Simulation summary

Compound; Space group; Method; Remark; Result
Nowotny–Juza LiZnN(110)/cubic InP(110); -; r²SCAN+rVV10; -; "ideal work of separation (W_sep) 0.971 J m⁻²; minimum distance across the interface d_min 1.75 Å; interface dipole (ID) -1.47 eV"
cubic GaSb(110)/rhombohedral TlBiS₂(101̄4); -; r²SCAN+rVV10; -; "ideal work of separation (W_sep) 0.542 J m⁻²; minimum distance across the interface d_min 2.37 Å; interface dipole (ID) 0.801 eV"
trigonal Ge₂Sb₂Te₅(0001) on top of monoclinic YNbO₄(010); -; r²SCAN+rVV10 with HSE06 band edges; -; "valence band discontinuity ΔE_v (positive if higher in Ge₂Sb₂Te₅) 3.49 eV; conduction band discontinuity ΔE_c (positive if higher in Ge₂Sb₂Te₅) -1.36 eV"
monoclinic As₂Se₃(010)/monoclinic SrSiO₃(100), lattice match 3; -; r²SCAN+rVV10; -; "ideal work of separation (W_sep) 0.401 J m⁻²; minimum distance across the interface d_min 1.95 Å; interface dipole (ID) 0.992 eV"
Pnma GeSe(100) on Fm-3m MgO(100); -; r²SCAN+rVV10; -; "ideal work of separation (W_sep) 0.461 J m⁻²; minimum distance across the interface d_min 3.00 Å; interface dipole (ID) 0.0170 eV"
Fd-3m Bi2Ru2O7(110) on F-43m AlSb(110); -; r²SCAN+rVV10 with HSE06 band edges; this method failed a lab check: a barrier's change between two metals on one substrate; "n-type barrier height 0.927 eV; p-type barrier height 0.627 eV"
cubic CdTe(110)/trigonal HfS₂(0001); -; r²SCAN+rVV10; -; "ideal work of separation (W_sep) 0.190 J m⁻²; minimum distance across the interface d_min 3.58 Å; interface dipole (ID) -0.0707 eV"
Fm-3m Mg2Si(110) on R-3m RbNdO2(0001), fit 2; -; r²SCAN+rVV10 with HSE06 band edges; 4f levels left out; "valence band discontinuity ΔE_v (positive if higher in Mg₂Si) -0.0640 eV; conduction band discontinuity ΔE_c (positive if higher in Mg₂Si) -4.32 eV"
cubic PrH₂(111)/trigonal MgBr₂(0001), lattice match 2; -; r²SCAN+rVV10; this method failed a lab check: work of separation; ideal work of separation (W_sep) 0.214 J m⁻²
face-centered cubic Pt(110)/orthorhombic RuAs₂(010), lattice match 2; -; r²SCAN+rVV10; -; "minimum distance across the interface d_min 2.35 Å; interface dipole (ID) 0.505 eV"
orthorhombic IrGe(001)/B1 MgO(100); -; r²SCAN+rVV10; -; "minimum distance across the interface d_min 2.03 Å; interface dipole (ID) 1.98 eV"
Zn on top of InAs(110); -; r²SCAN with HSE06 band edges; "this method failed a lab check: a barrier's change between two contacts on one III–V crystal; this method failed a lab check: a barrier's change between two nitrides or other such compounds on Si or Ge"; "n-type barrier height -0.238 eV; p-type barrier height 0.487 eV"
Cu3Au-type HfIr₃(111)/hexagonal WSe₂(0001); -; r²SCAN+rVV10; -; "minimum distance across the interface d_min 2.49 Å; interface dipole (ID) 0.666 eV"
Fm-3m Pb(100) on Cmce BaB2Se6(001); -; r²SCAN+rVV10 with HSE06 band edges; this method failed a lab check: a barrier's change between two metals on one substrate; "n-type barrier height 0.643 eV; p-type barrier height 1.95 eV"
Cd2 Hg1 O3; C2/m, monoclinic; r²SCAN; -; net magnetization 0.00 μB per atom
C2 Cr1 Sc1; P6₃/mmc, hexagonal; r²SCAN+rVV10; -; "work of adhesion W_ad on MgO(001) (r2SCAN+rVV10) 0.90 J m⁻²; wetting ratio with the (001) surface of MgO calculated using r2SCAN with rVV10 nonlocal correlation 0.18"
bixbyite Tm₂O₃(110)/cubic Si(110); -; r²SCAN+rVV10; -; "ideal work of separation (W_sep) 2.08 J m⁻²; minimum distance across the interface d_min 1.71 Å; interface dipole (ID) -3.23 eV"
orthorhombic Sb₂Se₃(100)/tetragonal CuInSe₂(110); -; r²SCAN+rVV10; -; "ideal work of separation (W_sep) 0.288 J m⁻²; minimum distance across the interface d_min 2.54 Å; interface dipole (ID) -0.677 eV"
Eu3 In1 O1; Pm3̄m, cubic; r²SCAN; -; atomic volume 25.6 Å^3/atom
Cu(110)/ML SnSe₂ junction; -; r²SCAN+rVV10; the sheet didn't stay whole; "unrelaxed work of separation W_sep 3.52 J m⁻²; height of the monolayer above the substrate surface 1.56 Å; contact work function 4.50 eV; vacuum level with the sheet relative to that without it 0.844 eV"
amorphous Zr0.6Y0.4O1.8 on 4H-SiC; -; dielectric-dependent PBE0; a learned potential made the glass; calculated E_g (insulator) 5.69 eV
cubic Ge(100) on top of tetragonal Ca₂ZnN₂(001); -; r²SCAN+rVV10 with HSE06 band edges; -; "valence band discontinuity ΔE_v (positive if higher in Ge) 0.543 eV; conduction band discontinuity ΔE_c (positive if higher in Ge) -0.385 eV"
Pmmn RuB2(100) on P-3m1 CaZn2P2(0001); -; r²SCAN+rVV10; this method failed a lab check: work of separation; ideal work of separation (W_sep) 1.72 J m⁻²
Fm-3m DyH2(110) on F-43m CdS(110); -; r²SCAN+rVV10; this method failed a lab check: work of separation; ideal work of separation (W_sep) 1.30 J m⁻²